Relaxed structures from a DFT study of these cases:
- H2 adsorbed on amorphous MoO3 with 4.1 OH per nm² (a model of molybdenum's native oxide), carrying the product of Mo(MeCp)(CO)2(NO) → Mo(MeCp)(CO)(NO)* + CO
- the reaction Mo(MeCp)(CO)(NO)* + H2 → MoH(MeCp)(CO)(NO)* + H* (with that H on an atom that held the fragment, with further changes of bonds) on amorphous MoO3 with 4.1 OH per nm² (a model of molybdenum's native oxide), carrying the product of Mo(MeCp)(CO)2(NO) → Mo(MeCp)(CO)(NO)* + CO
- the reaction Mo(MeCp)(CO)(NO)* + H2 → MoH(CO)(NO)* + MeCpH on amorphous MoO3 with 4.1 OH per nm² (a model of molybdenum's native oxide), carrying the product of Mo(MeCp)(CO)2(NO) → Mo(MeCp)(CO)(NO)* + CO

They can include metastable forms and reference structures, such as a clean host or a free molecule. Learned potentials proposed many of the starting structures, and made any amorphous part.

A slab (CH7Mo25NO77, net moment 2 μB), relaxed in r2SCAN+rVV10 with the first 43 atoms held:
111
Lattice="13 0 0 -6.5 11.2583 0 0 0 30" pbc="T T F"
O -2.15 4.494 6
O -0.95 9.185 7.228
O 8.567 1.091 7.396
Mo -2.117 4.834 7.626
O -1.539 6.527 7.747
O 6.435 5.624 7.984
O 9.152 5.327 8.115
O -0.499 4.086 8.322
O 10.257 3.019 8.43
O 5.812 8.746 8.506
O 2.169 2.164 8.592
O 3.189 4.625 8.637
Mo -1.074 8.255 8.609
O 0.763 7.199 8.722
Mo 8.962 1.84 8.828
O 2.924 8.847 8.979
O 7.749 3.328 9.081
Mo 7.602 5.463 9.164
O -2.623 8.65 9.317
O 4.824 2.537 9.488
Mo 2.947 3.269 9.6
O 0.022 9.267 9.84
O 9.829 0.616 9.915
O -0.38 1.605 9.936
O 7.693 7.056 9.885
Mo 1.635 8.255 9.87
Mo -0.29 3.282 9.985
O -5.095 9.765 10.029
O 7.378 1.193 10.089
Mo 6.277 8.704 10.109
O -2.503 11.09 10.23
Mo 6.331 2.698 10.397
O 1.331 3.843 10.587
O 6.424 4.612 10.554
O -1.199 6.78 10.633
O 5.244 7.024 10.683
O 5.21 9.742 10.908
Mo -3.538 9.984 10.949
O 9.081 5.018 10.977
O -1.529 3.874 11.064
O 2.178 7.141 11.236
O 3.85 4.557 11.278
O 2.118 9.838 11.312
O 3.064 2.053 11.446
Mo 9.033 0.238 11.63
O 9.126 2.427 11.706
Mo 4.905 5.76 11.881
O -2.678 8.595 11.958
O 5.994 2.454 12.057
Mo 9.668 4.038 12.28
Mo -1.504 7.233 12.264
O -4.072 10.899 12.345
O 7.195 8.277 12.367
O 10.316 0.12 12.756
O 7.581 0.526 12.799
O 0.213 7.653 12.801
O 0.885 2.116 12.945
O -2.168 5.763 12.919
Mo 2.818 1.728 13.147
O 1.363 5.124 13.136
O 6.119 5.222 13.076
O 3.796 6.614 13.103
Mo 1.871 6.705 13.126
O 11.149 3.147 13.496
O 4.585 0.793 13.613
O 8.594 4.383 13.602
O 3.341 3.158 13.852
Mo 6.338 1.191 14.009
Mo 6.98 8.465 14.083
Mo -0.44 2.333 14.187
O -1.906 8.027 14.376
O 5.498 9.398 14.376
O 2.803 9.543 14.478
O 6.603 2.818 14.662
O 12.041 0.741 14.787
O 2.123 0.82 14.844
O -4.632 9.245 14.8
H -2.223 10.738 14.805
Mo 6.692 4.824 14.929
O 7.017 6.842 14.914
O 1.839 7.185 14.895
Mo 3.96 10.692 15.002
H 2.116 8.118 15.076
O 9.395 0.918 15.192
O 6.584 0.152 15.302
O 0.142 3.274 15.477
H 9.693 1.73 15.728
O 5.254 4.872 15.748
O -2.444 10.385 15.693
H -0.873 4.747 15.831
O -1.634 5.353 15.934
H 8.484 6.966 15.997
Mo -2.429 8.4 15.984
O 8.037 4.705 16.255
O -3.618 6.931 16.392
Mo -4.289 11.151 16.407
O 10.174 2.934 16.519
O 4.299 10.34 16.684
Mo 9.847 4.614 16.767
O -5.958 10.797 16.895
O -1.108 8.138 16.959
O -3.693 9.409 17.372
O 2.728 1.03 17.516
H -4.358 8.892 17.837
H 12.03 1.586 18.002
Mo 5.446 11.192 18.196
O 9.934 4.857 18.428
N 10.597 0.112 19.37
C 0.157 0.733 19.62
O 9.737 0.21 20.154
O 0.774 1.246 20.427
